At the transition-state theory on rev-vdW-DF2//r2SCAN+rVV10 level, the etch step (*C)3SiH + HCl(g) → (*C)2SiHCl + *CH (HCl breaking the Si-C back bond) on 4H-SiC(0001), with one H on each top Si atom (0.98 nm² cell) (remark: r2SCAN+rVV10 missed its lab check on barriers; on the hexagonally stacked one of this polytype's two terraces) shows a common logarithm of the rate in s⁻¹ per empty site for crossing the barrier from the gas at 1 Torr and 25 °C of -38.5, a common logarithm of the rate in s⁻¹ per empty site for crossing the barrier from the gas at 1 Torr and 250 °C of -20.8, a common logarithm of the rate in s⁻¹ per empty site for crossing the barrier from the gas at 1 Torr and 600 °C of -11.3 and a log base 10 of the per-second reaction rate constant of the adsorbed species at 25 °C of -32.4.
According to r2SCAN+rVV10 with PBEsol's Born charges and ε∞, an anatase TiO<sub>2</sub> supercell of 8 formula units with 2 Ga substituting for Ti and 2 Cl for O (most stable configuration found, cell and ions fully relaxed, P21 symmetry, ideal anatase axes (a ≤ b), single-domain response at fixed strain, T = 0 K) (remark: this method missed its lab check; the anatase cell is probably only metastable) has a large-signal ε<sub>r</sub> (E ∥ b, ±1 MV/cm) of 30.0, a ΔP<sub>b</sub> at 1 MV/cm (stiffer polarity) of 2.56 μC/cm2, a stored energy density at 1 MV/cm along the b axis for the stiffer field polarity of 1.26 J/cm³, a b-axis polarization induced by a 1 MV/cm field of the softer polarity of 2.57 μC/cm2 and a volumetric capacitive energy density at 1 MV cm⁻¹ along b, for the field sign giving the larger induced polarization of 1.29 J/cm³.
At the RPBE//r2SCAN+rVV10 level, the reaction Ru(chd)(CO)3 → C9H7O3Ru* + H* (by C-H scission, with the H going to the surface's N; Ru(chd)(CO)3 = tricarbonyl(1,3-cyclohexadiene)ruthenium) on clean TiN (100) facet (A = 1.16 nm² per cell) (remark: r2SCAN+rVV10 missed its lab check on barriers) shows an E<sub>TS</sub> − E<sub>IS</sub>, with the adsorbed state as initial state (IS) of 1.60 eV and a transition-state energy referenced to the reactants at infinite separation of 2.28 eV.
According to HSE06-D3(BJ)//r2SCAN+rVV10, the reaction O-[C4H12NSi]* + WCl5 → O-WCl4* + [C4H12NSi]Cl at a full inhibitor layer of bis(dimethylamino)dimethylsilane (bound by SiMe2(NMe2)2 + H* → SiC4H12N* + C2H7N; 1.8 per nm²) on amorphous Al<sub>2</sub>O<sub>3</sub> surface with an OH density of 7.2 nm⁻² (A = 1.11 nm² per cell) (remark: not checked against measurements; from a constrained structure, not a true saddle; one patch of a glass that a learned potential made; the slab has a lower form; the true top may be higher) has a transition-state energy referenced to the reactants at infinite separation of -0.73 eV and an E<sub>TS</sub> − E<sub>IS</sub>, with the adsorbed state as initial state (IS) of 0.36 eV.
According to r2SCAN ΔSCF on r2SCAN+rVV10 geometries, a B atom (in BCl2; bonded to 2 Cl, and to Ir of the surface) of reacted BCl3 (split into BCl2 (on Ir) and Cl (on Ir)) on clean Ir(111) (adsorbed at a surface density of 0.98 × 10¹⁴ per cm²) (remark: not checked against measurements; other products may be lower) has a B 1s BE shift from B with 3 bonded Cl neighbors in BCl<sub>3</sub> vapor (WF of the adsorbate-free surface added) of -3.94 eV, a B 1s BE shift due to initial-state effects, relative to B with bonds to 3 Cl in BCl<sub>3</sub> vapor, with the adsorbate-free surface's WF added of -0.64 eV and a core-hole screening part of ΔE<sub>B</sub>(B 1s) relative to B coordinated by 3 Cl in BCl<sub>3</sub>(g), with the adsorbate-free work function Φ added of -3.30 eV.
According to HISS, interstitial Ti in monoclinic HfO2 (P21/c) (net spin 1 μB at charge +3 and 0 μB at charge +2) (remark: the spin is unsure; a lower electronic state was found; such values missed their lab check) has a vertical emission energy for recombination of a conduction band electron with the defect in charge state +3 of 1.70 eV and a vertical absorption energy for exciting an electron from the defect at charge +2 to the conduction band of 3.83 eV.
At the rev-vdW-DF2 level, one magnesium atom incorporated on the nickel sublattice of NiSi at 4.0 Å below the Ni/Si-terminated (111) face (indexed with b < a < c) (remark: this method missed its lab check on pure metals) shows an incorporation energy of Mg in place of Ni with respect to crystalline Mg and ferromagnetic crystalline Ni of 2.44 eV.
At the r²SCAN level, an In atom (with a share of the trapped electrons; neighbours O at 2.10, 2.12, 2.21, 2.30 and 2.40 Å; nearest metal In at 2.80 Å; 2.69 Å from the defect) at interstitial H (charge -1; as a hydroxyl; nearest metals In at 2.7 Å, In at 2.7 Å, In at 2.7 Å, In at 2.8 Å and In at 2.9 Å) in amorphous In-Ga oxide (In:Ga = 3:1) (remark: not checked against measurements; a learned potential made the glass; it may ionize in a larger cell; metals trap two of the electrons, and in HSE06 such forms are almost never as stable as charge +1; without the cell's charged background, about 0.2 eV higher per unit of positive charge; with the core hole its sign may differ) shows an initial-state In 1s binding energy relative to the average for indium in the defect-free film of -0.12 eV and an In 1s binding energy shift in the initial-state approximation, relative to the same atom without the defect of 0.20 eV.
According to DLPNO-CCSD(T)/CBS//B3LYP-D4 plus ωB97M-V/SMD solvation, the aqueous reaction Si(OH)2(CH3)(NHSiH3) + H2O → Si(OH)3(CH3) + SiH3(NH2) (undissociated molecules at 1 mol/L in pure water, no explicit solvent) (remark: checked against only a few measurements) has a ΔG at 25 °C of -36.2 kJ/mol.
At the DD-PBE0 on HSE06 geometries level, a N<sub>O</sub> center in bixbyite In<sub>2</sub>O<sub>3</sub> (charge 0, spin 1/2, about C1 symmetry, nucleus: In with 1 N at 2.13 Å and 5 O at 2.17 to 2.25 Å, 2.13 Å from the atom with the most spin) (remark: the isotropic part lacks core polarization) shows an indium-115 isotropic HFC constant of -191 MHz and an anisotropic ¹¹⁵In hyperfine interaction constant b (A∥ = a + 2b) of -1.64 MHz.
At the r²SCAN level, an extra In atom in amorphous SiO2 of low density (charge +1, mean over cells' lowest sites) (remark: this method missed its lab check; the glass is a bond-switching model) shows a NN distance around In of 2.74 Å.
According to r²SCAN, an O atom (bonded to 1 In, 1 Ga and 1 Zn; 3.74 Å from the defect) at an O vacancy (charge +2; the missing O was bonded to 1 In and 3 Zn; nearest metals Zn at 2.2 Å, In at 2.2 Å, Zn at 2.4 Å, Zn at 2.5 Å and Zn at 3.3 Å) in InGaZnO<sub>4</sub> (amorphous) (remark: such values missed their lab check; a learned potential made the glass) has a C_Q(¹⁷O) of 4.53 MHz and a quadrupole asymmetry parameter η of 0.51.
At the harmonic transition-state theory on rev-vdW-DF2 level, loss of N(CH<sub>3</sub>)<sub>3</sub> from surface-bound AlH(N(CH<sub>3</sub>)<sub>3</sub>), giving AlH* + N(CH<sub>3</sub>)<sub>3</sub>*, on Al/Rh-terminated RhAl(110) (remark: this method missed its lab check on barriers; further bonds break past the saddle) shows a 200 °C forward rate constant, log10(k/s⁻¹) of 2.3, a 300 °C forward rate constant, log10(k/s⁻¹) of 4.4, a 400 °C forward rate constant, log10(k/s⁻¹) of 5.9 and a common logarithm of the rate constant of the back reaction in s⁻¹ per site, at 300 °C and unit coverages of 6.6.
At the transition-state theory on HSE06-D3(BJ)//r2SCAN+rVV10 level, tricarbonyl(trimethylenemethane)ruthenium adsorbed on a full inhibitor layer of (3-aminopropyl)triethoxysilane (bound by APTES + H* → SiC7H18NO2* + C2H6O; 1.4 per nm²) on amorphous SiO<sub>2</sub> surface with an OH density of 4.1 nm⁻² (surface cell area 1.45 nm², p = 10 Pa) (remark: not checked against measurements; one patch of a glass that a learned potential made; the slab has a lower form; with estimated vibrations) shows a log10 of the equilibrium fractional coverage by the intact molecule at 250 °C, ignoring reactions of -8.3.
At the rev-vdW-DF2 level, an ordered monolayer of the thiol C12H10S (R-SH → RS* + ½ H2, R = biphenyl-4-yl) on clean Cu(111) (remark: this kind of calculation missed its lab check; without the metal adatoms that real thiolates bind) shows a most favourable monolayer density in terms of energy per molecule (of 3.64, 4.55 and 5.21) of 3.64 molecules/nm².
According to r2SCAN-D4/SMD//B3LYP-D4, the aqueous cleavage of the Sn-O bond of Sn(OH)3-OZn(OH)(H2O)2 (a cluster model of an oxide of In, Ga, Zn or Sn, such as IGZO or ITO) by H2O2 (keeping its O-O bond) (plus 3 explicit H2O, etchant conc. 1 M, route beginning with attachment of the incoming group to the metal) (remark: this method missed its lab check; another path, with a much lower barrier, may be taken instead; the metal has fewer neighbors than in many solids, so may react far more easily than its film; the metal may hold too few waters; ωB97M-V's barriers on metals are below measured ones; forms with a further bridge, which can be much lower, were left out) has a free energy of activation ΔG<sub>act</sub> (25 °C, max. rise from reactants or any prior minimum) of 58.8 kJ/mol and a log10 of the Eyring rate constant per bond (s⁻¹) at 25 °C and 1 M etchant of 2.5.
According to B2GP-PLYP-D3(BJ)//ωB97X-D3(BJ), the gas-phase dissociative electron attachment e⁻ + BCl2(dmae) → BCl(dmae)⁻ (as loosely held pieces) + Cl (dmae: 2-dimethylaminoethoxo) (remark: not checked against measurements) has an E<sub>th</sub> (thermochemical, 0 K) of 4.40 eV.
According to HSE, a Ga<sub>N</sub> center in wurtzite GaN (No. 186) (total magnetic moment 2 μB for q = +2 and 3 μB for q = +1) has a mass-weighted lattice relaxation ΔQ between the +2 and +1 charge states of 2.97 amu^½ Å and a maximum displacement of any atom between the q = +2 and q = +1 geometries of 0.30 Å.
According to a mean-field microkinetic model on optB88-vdW//rev-vdW-DF2 (worse than guessing on published processes), thermal ALD of Mo3Si on Si-terminated Mo3Si(110) from Mo((CH3)3CN)2(N(CH3)2)2, then Si3H8 (doses: 10 Pa for 2 s then 100 Pa for 10 s, with 5 s purges) (remark: this model missed its lab check; growth from the precursor alone may be false; the model has no sink for the precursor's carbon, so any that stays limits growth; saturation is unsure, as dense layers rebuild the surface; unlimited, CVD-like growth from an endless supply of gas, off the film's composition, with solid Si3N4 favoured; the precursor alone deposits more if its residues can form a compound) has a net Mo loading per cycle at T = 300 °C of 0.73 atoms/nm², a net Si loading per cycle at T = 300 °C of 1.4 atoms/nm², a net Mo loading per cycle at T = 400 °C of 23 atoms/nm² and a net Si loading per cycle at T = 400 °C of 46 atoms/nm².
According to transition-state theory on HSE06-D3(BJ)//r2SCAN+rVV10, the etch step (*Si)2SnF2 + HF(g) → (*Si)SnF3 + *SiH (HF breaking the Sn-Si back bond; once the site has reacted with 1 F2; Sn in place of the reacting Si atom) on Si(100)(2×1) with two F atoms per dimer (one on each Si) (simulation cell of 1.18 nm²) (remark: r2SCAN+rVV10 missed its lab check on barriers) has a common logarithm of the rate in s⁻¹ per empty site for crossing the barrier from the gas at 1 Torr and 25 °C of -19.1, a common logarithm of the rate in s⁻¹ per empty site for crossing the barrier from the gas at 1 Torr and 250 °C of -9.7, a common logarithm of the rate in s⁻¹ per empty site for crossing the barrier from the gas at 1 Torr and 600 °C of -4.5, a log base 10 of the per-second reaction rate constant of the adsorbed species at 25 °C of -14.5, a log base 10 of the per-second reaction rate constant of the adsorbed species at 250 °C of -3.0 and a log base 10 of the per-second reaction rate constant of the adsorbed species at 600 °C of 3.2.
At the r2SCAN-D4//ωB97X-D3(BJ) level, the gas-phase dissociative ionization e⁻ + RhH → Rh⁺ + H + 2 e⁻ (remark: not checked against measurements; an atom's spin-orbit lowering may be too small) shows an E<sub>th</sub> (thermochemical, 0 K) of 10.65 eV.
According to harmonic transition-state theory on r2SCAN+rVV10//rev-vdW-DF2, the reaction Cu(acac)2* → Cu(CH3C(O)CHC(CH2)O)(acac)* + H* on Al-terminated θ-CuAl2(001) precovered with 5.5 C2H5 per nm² (1.83 nm² cell, acac: acetylacetonate) (remark: the same calculation in rev-vdW-DF2 missed its lab check on clean surfaces' barriers; the surface itself rearranges; it may split as it lands; the layer rearranges into a higher form than its reference, and a lower one may exist; may be too fast, as any rise to the separated fragments isn't counted) has a 200 °C forward rate constant, log10(k/s⁻¹) of -1.3, a 300 °C forward rate constant, log10(k/s⁻¹) of 0.5 and a 400 °C forward rate constant, log10(k/s⁻¹) of 1.7.
According to r2SCAN+rVV10//rev-vdW-DF2, the reaction Ru(tmm)(CO)3(g) + 20/3 [Al(CH3)2Cl]2(g) + 4/3 H2(g) → RuAl2(s) + 14/3 AlH(CH3)2(g) + 20/3 Al(CH3)Cl2(g) + 2 C2H2(g) + 3 CO(g) + 32/3 CH3(g) (tmm: trimethylenemethane) (remark: this method missed its lab check, putting depositions too far uphill) has an electronic reaction energy ΔE<sub>r</sub> of 35.64 eV, a thermodynamic driving force as ΔG of reaction at 200 °C, each gas at 1 bar of 19.83 eV, a thermodynamic driving force as ΔG of reaction at 300 °C, each gas at 1 bar of 16.97 eV and a thermodynamic driving force as ΔG of reaction at 400 °C, each gas at 1 bar of 14.13 eV.
At the ωB97X-D3(BJ) level, gaseous Hf(SiH3)Cl3⁺ (doublet, cation of: trichloro(silyl)hafnium) shows a Hf–Si distance of 2.949 Å, a distance from central Hf to ligand Cl of 2.280 Å, an angle Cl-Hf-Cl of 118 deg, a smallest Cl–Hf–Si bond angle of 97 deg and a maximum bond angle θ(Cl-Hf-Si) of 99 deg.